Simulation summary

r2SCAN ΔSCF on r2SCAN+rVV10 geometries gives a Hf atom (in C7H11HfN; bonded to N and 5 C, and to 2 O of the surface) of the adsorbed product of the step O-Hf(C5H5)(NMe2)2* + H → O-Hf(C5H5)(NMe2)* + HNMe2 (earlier: HfCp(NMe2)3 binds at O-H and loses NMe2 as HNMe2) on SiO2(101) (α-cristobalite, single SiOH: 4.9 nm⁻²) (coverage 0.61 per nm²) (remark: not checked against measurements; the product may have lower forms; about the mean of a spin-split line; less sure for a transition metal in a compound) a hafnium 4f7/2 binding energy minus that of hafnium bonded to 3 nitrogen and 5 carbon atoms in gaseous HfCp(NMe2)3 of 0.28 eV, an initial-state part of the Hf 4f7/2 shift (relative to Hf bonded to 3 N and 5 C in gaseous HfCp(NMe2)3) of 0.69 eV and a final-state (screening) part of the Hf 4f7/2 shift (relative to Hf bonded to 3 N and 5 C in gaseous HfCp(NMe2)3) of -0.41 eV.

PBEsol ΔSCF on r2SCAN+rVV10 geometries gives a Hf atom (bonded to 4 Br, and to 2 O of the surface) of intact adsorbed HfBr4 on amorphous HfO2 with 6.7 OH per nm² (coverage 0.84 per nm²) (remark: not checked against measurements; one small patch, and a learned potential made the glass; less sure for a transition metal in a compound) a Hf 4f7/2 binding energy shift relative to Hf bonded to 4 Br in gas-phase HfBr4 of -2.33 eV.

r2SCAN ΔSCF on r2SCAN+rVV10 geometries predicts that a Hf atom (bonded to 4 Br, and to 3 O of the surface) of intact adsorbed HfBr4 on a-Al2O3 with OH coverage of 7.2 nm⁻² (coverage 0.90 per nm²) (remark: not checked against measurements; one small patch, and a learned potential made the glass; the surface is metastable, as it has a lower form; a bond of the surface opens; less sure for a transition metal in a compound) has a Hf 4f7/2 binding energy shift relative to Hf bonded to 4 Br in gas-phase HfBr4 of -1.77 eV, an initial-state term of ΔE_B(Hf 4f7/2) relative to Hf attached to 4 Br in HfBr4 gas of -0.93 eV and a screening contribution to the Hf 4f7/2 binding energy shift with respect to Hf bound to 4 Br atoms in gaseous HfBr4 of -0.84 eV.